Calculated properties

## KLiSe (space group P4/nmm), +1.6% uniaxial strain along [100]
r2SCAN+D3(BJ) results
static dielectric constant ε_0: 8

## cubic perovskite cesium zinc trifluoride
PBEsol results
static dielectric constant ε_0: 10

## K2PtC2 (space group P-3m1)
PBEsol results
remark: doubtful
static dielectric constant ε_0: 15

## Al3P2As (space group P3m1)
PBEsol results
static dielectric constant ε_0: 11

## rubidium hexafluoroantimonate (RbSbF6) (space group R-3)
r2SCAN results
static dielectric constant ε_0: 5

## SrCd3F8 (space group Pm-3m), at 2 GPa
PBEsol results
static dielectric constant ε_0: 8

## Föppl-structure lithium peroxide
PBE results
static dielectric constant ε_0: 10

## beta-gallium selenide, +1% biaxial strain in the (0001) plane
PBE+D3(BJ) results
remark: doubtful
static dielectric constant ε_0: 10
lab value: unstrained GaSe (hexagonal, P63/mmc): static permittivity 10.6 (in the basal plane)

## zirconium germanate (ZrGeO4) (space group Cmmm)
PBE results
remark: doubtful
static dielectric constant ε_0: 27

## SnSi3C4 (space group P-43m), at 4 GPa
PBEsol results
static dielectric constant ε_0: 12

## Sr2InTaO6 (space group I4/m), on the lattice of Sr2GaTaO6
PBEsol results
static dielectric constant ε_0: 21

## CuAu-ordered GaAlN2, +4.5% shear strain between [110] and [001]
PBEsol results
static dielectric constant ε_0: 9

## InAlN2 (space group P3m1), -1% biaxial strain in the (11-20) plane
PBEsol results
remark: doubtful
static dielectric constant ε_0: 11

## InGaAl2N4 (space group I-4), +2.4% uniaxial strain along [100]
r2SCAN+D3(BJ)-ATM results
static dielectric constant ε_0: 10

## zircon-type ZrSiO4, -4.5% uniaxial strain along [110]
PBE results
static dielectric constant ε_0: 13
lab value: unstrained ZrSiO4 (zircon, I41/amd): static permittivity 12 (ceramic, approximate value)

## Ba2SrO3 (space group P-3m1), at 3 GPa
PBE results
static dielectric constant ε_0: 34